Compound, System, Theory, Remark, Energy of the transition state relative to the neutral dangling bond alone and H2O in the gas [eV]
a Si dangling bond (backed by three Si) near the interface of HfSiO4 on Si(001), "0.6 Å into the Si from interface 1, the upper (001) face of Si against HfSiO4, total charge 0, reaction: Si• + H2O → Si-OH + H", HSE06, "one path at one site in one model; the released atom ends up bonded, not free; an end point may not be fully relaxed; more than one step, with one saddle converged; not checked against measurements", 0.79
Si dangling bond with two C back-bonds and one N back-bond near the nitridated SiO₂/4H-SiC(11-20) interface, "0.6 Å into the 4H-SiC from interface 1, total charge 0, reaction: Si• + H2O → Si-OH + H", RPBE, "one path at one site in one model; an end point may not be fully relaxed; more than one step, with one saddle converged; not checked against measurements", 1.51